Relaxed structures from a DFT study of KTaO3 (Pm-3m); cubic perovskite structure, in tension along [100]

They can include metastable forms, forms that only their symmetry keeps from distorting, and reference structures, such as a clean host or a free molecule. Many lattices were held, and may come from another functional.

The crystal (KTaO3), relaxed in r2SCAN with its tensile strain held at 1% and its other strains free:
{"group": "P4/mmm", "cell": {"a": 3.984, "c": 4.03}, "sites": [["K", "1a", 0, 0, 0], ["O", "1c", 0.5, 0.5, 0], ["O", "2e", 0, 0.5, 0.5], ["Ta", "1d", 0.5, 0.5, 0.5]]}

The crystal (KTaO3), relaxed in r2SCAN with its tensile strain held at 2.5% and its other strains free:
{"group": "P4/mmm", "cell": {"a": 3.976, "c": 4.09}, "sites": [["K", "1a", 0, 0, 0], ["O", "1c", 0.5, 0.5, 0], ["O", "2e", 0, 0.5, 0.5], ["Ta", "1d", 0.5, 0.5, 0.5]]}

The crystal (KTaO3), relaxed in r2SCAN with its tensile strain held at 5% and its other strains free:
{"group": "P4/mmm", "cell": {"a": 3.963, "c": 4.19}, "sites": [["K", "1a", 0, 0, 0], ["O", "1c", 0.5, 0.5, 0], ["O", "2e", 0, 0.5, 0.5], ["Ta", "1d", 0.5, 0.5, 0.5]]}

The crystal (KTaO3), relaxed in r2SCAN with its tensile strain held at 7.5% and its other strains free:
{"group": "P4/mmm", "cell": {"a": 3.951, "c": 4.29}, "sites": [["K", "1a", 0, 0, 0], ["O", "1c", 0.5, 0.5, 0], ["O", "2e", 0, 0.5, 0.5], ["Ta", "1d", 0.5, 0.5, 0.5]]}

The crystal (KTaO3), relaxed in r2SCAN with its tensile strain held at 10% and its other strains free:
{"group": "P4/mmm", "cell": {"a": 3.94, "c": 4.389}, "sites": [["K", "1a", 0, 0, 0], ["O", "1c", 0.5, 0.5, 0], ["O", "2e", 0, 0.5, 0.5], ["Ta", "1d", 0.5, 0.5, 0.5]]}

The crystal (KTaO3), relaxed in r2SCAN with its tensile strain held at 12.5% and its other strains free:
{"group": "P4/mmm", "cell": {"a": 3.931, "c": 4.489}, "sites": [["K", "1a", 0, 0, 0], ["O", "1c", 0.5, 0.5, 0], ["O", "2e", 0, 0.5, 0.5], ["Ta", "1d", 0.5, 0.5, 0.5]]}

The crystal (KTaO3), relaxed in r2SCAN with its tensile strain held at 15% and its other strains free:
{"group": "P4/mmm", "cell": {"a": 3.922, "c": 4.589}, "sites": [["K", "1a", 0, 0, 0], ["O", "1c", 0.5, 0.5, 0], ["O", "2e", 0, 0.5, 0.5], ["Ta", "1d", 0.5, 0.5, 0.5]]}

The crystal (KTaO3), relaxed in r2SCAN with its tensile strain held at 17.5% and its other strains free:
{"group": "P4/mmm", "cell": {"a": 3.914, "c": 4.689}, "sites": [["K", "1a", 0, 0, 0], ["O", "1c", 0.5, 0.5, 0], ["O", "2e", 0, 0.5, 0.5], ["Ta", "1d", 0.5, 0.5, 0.5]]}

The crystal (KTaO3), relaxed in r2SCAN with its tensile strain held at 20% and its other strains free:
{"group": "P4/mmm", "cell": {"a": 3.907, "c": 4.789}, "sites": [["K", "1a", 0, 0, 0], ["O", "1c", 0.5, 0.5, 0], ["O", "2e", 0, 0.5, 0.5], ["Ta", "1d", 0.5, 0.5, 0.5]]}

The crystal (KTaO3), relaxed in r2SCAN with its tensile strain held at 25% and its other strains free:
{"group": "P4/mmm", "cell": {"a": 3.895, "c": 4.988}, "sites": [["K", "1a", 0, 0, 0], ["O", "1c", 0.5, 0.5, 0], ["O", "2e", 0, 0.5, 0.5], ["Ta", "1d", 0.5, 0.5, 0.5]]}

The crystal (KTaO3), relaxed in r2SCAN with its tensile strain held at 27.5% and its other strains free:
{"group": "P4/mmm", "cell": {"a": 3.89, "c": 5.088}, "sites": [["K", "1a", 0, 0, 0], ["O", "1c", 0.5, 0.5, 0], ["O", "2e", 0, 0.5, 0.5], ["Ta", "1d", 0.5, 0.5, 0.5]]}

The crystal (KTaO3), relaxed in r2SCAN with its tensile strain held at 22.5% and its other strains free:
{"group": "P4/mmm", "cell": {"a": 3.901, "c": 4.888}, "sites": [["K", "1a", 0, 0, 0], ["O", "1c", 0.5, 0.5, 0], ["O", "2e", 0, 0.5, 0.5], ["Ta", "1d", 0.5, 0.5, 0.5]]}

The crystal (KTaO3), relaxed in PBEsol with its tensile strain held at 1% and its other strains free:
{"group": "P4/mmm", "cell": {"a": 3.981, "c": 4.026}, "sites": [["K", "1a", 0, 0, 0], ["O", "1c", 0.5, 0.5, 0], ["O", "2e", 0, 0.5, 0.5], ["Ta", "1d", 0.5, 0.5, 0.5]]}

The crystal (KTaO3), relaxed in PBEsol with its tensile strain held at 2.5% and its other strains free:
{"group": "P4/mmm", "cell": {"a": 3.972, "c": 4.086}, "sites": [["K", "1a", 0, 0, 0], ["O", "1c", 0.5, 0.5, 0], ["O", "2e", 0, 0.5, 0.5], ["Ta", "1d", 0.5, 0.5, 0.5]]}

The crystal (KTaO3), relaxed in PBEsol with its tensile strain held at 5% and its other strains free:
{"group": "P4/mmm", "cell": {"a": 3.96, "c": 4.186}, "sites": [["K", "1a", 0, 0, 0], ["O", "1c", 0.5, 0.5, 0], ["O", "2e", 0, 0.5, 0.5], ["Ta", "1d", 0.5, 0.5, 0.5]]}

The crystal (KTaO3), relaxed in PBEsol with its tensile strain held at 7.5% and its other strains free:
{"group": "P4/mmm", "cell": {"a": 3.949, "c": 4.286}, "sites": [["K", "1a", 0, 0, 0], ["O", "1c", 0.5, 0.5, 0], ["O", "2e", 0, 0.5, 0.5], ["Ta", "1d", 0.5, 0.5, 0.5]]}

The crystal (KTaO3), relaxed in PBEsol with its tensile strain held at 10% and its other strains free:
{"group": "P4/mmm", "cell": {"a": 3.938, "c": 4.385}, "sites": [["K", "1a", 0, 0, 0], ["O", "1c", 0.5, 0.5, 0], ["O", "2e", 0, 0.5, 0.5], ["Ta", "1d", 0.5, 0.5, 0.5]]}

The crystal (KTaO3), relaxed in PBEsol with its tensile strain held at 12.5% and its other strains free:
{"group": "P4/mmm", "cell": {"a": 3.929, "c": 4.485}, "sites": [["K", "1a", 0, 0, 0], ["O", "1c", 0.5, 0.5, 0], ["O", "2e", 0, 0.5, 0.5], ["Ta", "1d", 0.5, 0.5, 0.5]]}

The crystal (KTaO3), relaxed in PBEsol with its tensile strain held at 15% and its other strains free:
{"group": "P4/mmm", "cell": {"a": 3.921, "c": 4.585}, "sites": [["K", "1a", 0, 0, 0], ["O", "1c", 0.5, 0.5, 0], ["O", "2e", 0, 0.5, 0.5], ["Ta", "1d", 0.5, 0.5, 0.5]]}

The crystal (KTaO3), relaxed in PBEsol with its tensile strain held at 17.5% and its other strains free:
{"group": "P4/mmm", "cell": {"a": 3.913, "c": 4.684}, "sites": [["K", "1a", 0, 0, 0], ["O", "1c", 0.5, 0.5, 0], ["O", "2e", 0, 0.5, 0.5], ["Ta", "1d", 0.5, 0.5, 0.5]]}

The crystal (KTaO3), relaxed in PBEsol with its tensile strain held at 20% and its other strains free:
{"group": "P4/mmm", "cell": {"a": 3.906, "c": 4.784}, "sites": [["K", "1a", 0, 0, 0], ["O", "1c", 0.5, 0.5, 0], ["O", "2e", 0, 0.5, 0.5], ["Ta", "1d", 0.5, 0.5, 0.5]]}

The crystal (KTaO3), relaxed in PBEsol with its tensile strain held at 25% and its other strains free:
{"group": "P4/mmm", "cell": {"a": 3.895, "c": 4.983}, "sites": [["K", "1a", 0, 0, 0], ["O", "1c", 0.5, 0.5, 0], ["O", "2e", 0, 0.5, 0.5], ["Ta", "1d", 0.5, 0.5, 0.5]]}

The crystal (KTaO3), relaxed in PBEsol with its tensile strain held at 27.5% and its other strains free:
{"group": "P4/mmm", "cell": {"a": 3.889, "c": 5.083}, "sites": [["K", "1a", 0, 0, 0], ["O", "1c", 0.5, 0.5, 0], ["O", "2e", 0, 0.5, 0.5], ["Ta", "1d", 0.5, 0.5, 0.5]]}

The crystal (KTaO3), relaxed in PBEsol with its tensile strain held at 22.5% and its other strains free:
{"group": "P4/mmm", "cell": {"a": 3.9, "c": 4.884}, "sites": [["K", "1a", 0, 0, 0], ["O", "1c", 0.5, 0.5, 0], ["O", "2e", 0, 0.5, 0.5], ["Ta", "1d", 0.5, 0.5, 0.5]]}

The crystal (KTaO3), relaxed in RPBE with its tensile strain held at 1% and its other strains free:
{"group": "P4/mmm", "cell": {"a": 4.049, "c": 4.096}, "sites": [["K", "1a", 0, 0, 0], ["O", "1c", 0.5, 0.5, 0], ["O", "2e", 0, 0.5, 0.5], ["Ta", "1d", 0.5, 0.5, 0.5]]}

The crystal (KTaO3), relaxed in RPBE with its tensile strain held at 2.5% and its other strains free:
{"group": "P4/mmm", "cell": {"a": 4.04, "c": 4.157}, "sites": [["K", "1a", 0, 0, 0], ["O", "1c", 0.5, 0.5, 0], ["O", "2e", 0, 0.5, 0.5], ["Ta", "1d", 0.5, 0.5, 0.5]]}

The crystal (KTaO3), relaxed in RPBE with its tensile strain held at 5% and its other strains free:
{"group": "P4/mmm", "cell": {"a": 4.026, "c": 4.258}, "sites": [["K", "1a", 0, 0, 0], ["O", "1c", 0.5, 0.5, 0], ["O", "2e", 0, 0.5, 0.5], ["Ta", "1d", 0.5, 0.5, 0.5]]}

The crystal (KTaO3), relaxed in RPBE with its tensile strain held at 7.5% and its other strains free:
{"group": "P4/mmm", "cell": {"a": 4.014, "c": 4.36}, "sites": [["K", "1a", 0, 0, 0], ["O", "1c", 0.5, 0.5, 0], ["O", "2e", 0, 0.5, 0.5], ["Ta", "1d", 0.5, 0.5, 0.5]]}

The crystal (KTaO3), relaxed in RPBE with its tensile strain held at 10% and its other strains free:
{"group": "P4/mmm", "cell": {"a": 4.002, "c": 4.461}, "sites": [["K", "1a", 0, 0, 0], ["O", "1c", 0.5, 0.5, 0], ["O", "2e", 0, 0.5, 0.5], ["Ta", "1d", 0.5, 0.5, 0.5]]}

The crystal (KTaO3), relaxed in RPBE with its tensile strain held at 12.5% and its other strains free:
{"group": "P4/mmm", "cell": {"a": 3.992, "c": 4.562}, "sites": [["K", "1a", 0, 0, 0], ["O", "1c", 0.5, 0.5, 0], ["O", "2e", 0, 0.5, 0.5], ["Ta", "1d", 0.5, 0.5, 0.5]]}

The crystal (KTaO3), relaxed in RPBE with its tensile strain held at 15% and its other strains free:
{"group": "P4/mmm", "cell": {"a": 3.983, "c": 4.664}, "sites": [["K", "1a", 0, 0, 0], ["O", "1c", 0.5, 0.5, 0], ["O", "2e", 0, 0.5, 0.5], ["Ta", "1d", 0.5, 0.5, 0.5]]}

The crystal (KTaO3), relaxed in RPBE with its tensile strain held at 17.5% and its other strains free:
{"group": "P4/mmm", "cell": {"a": 3.975, "c": 4.765}, "sites": [["K", "1a", 0, 0, 0], ["O", "1c", 0.5, 0.5, 0], ["O", "2e", 0, 0.5, 0.5], ["Ta", "1d", 0.5, 0.5, 0.5]]}

The crystal (KTaO3), relaxed in RPBE with its tensile strain held at 20% and its other strains free:
{"group": "P4/mmm", "cell": {"a": 3.967, "c": 4.866}, "sites": [["K", "1a", 0, 0, 0], ["O", "1c", 0.5, 0.5, 0], ["O", "2e", 0, 0.5, 0.5], ["Ta", "1d", 0.5, 0.5, 0.5]]}

The crystal (KTaO3), relaxed in RPBE with its tensile strain held at 25% and its other strains free:
{"group": "P4/mmm", "cell": {"a": 3.955, "c": 5.069}, "sites": [["K", "1a", 0, 0, 0], ["O", "1c", 0.5, 0.5, 0], ["O", "2e", 0, 0.5, 0.5], ["Ta", "1d", 0.5, 0.5, 0.5]]}

The crystal (KTaO3), relaxed in RPBE with its tensile strain held at 27.5% and its other strains free:
{"group": "P4/mmm", "cell": {"a": 3.949, "c": 5.171}, "sites": [["K", "1a", 0, 0, 0], ["O", "1c", 0.5, 0.5, 0], ["O", "2e", 0, 0.5, 0.5], ["Ta", "1d", 0.5, 0.5, 0.5]]}

The crystal (KTaO3), relaxed in RPBE with its tensile strain held at 22.5% and its other strains free:
{"group": "P4/mmm", "cell": {"a": 3.961, "c": 4.968}, "sites": [["K", "1a", 0, 0, 0], ["O", "1c", 0.5, 0.5, 0], ["O", "2e", 0, 0.5, 0.5], ["Ta", "1d", 0.5, 0.5, 0.5]]}
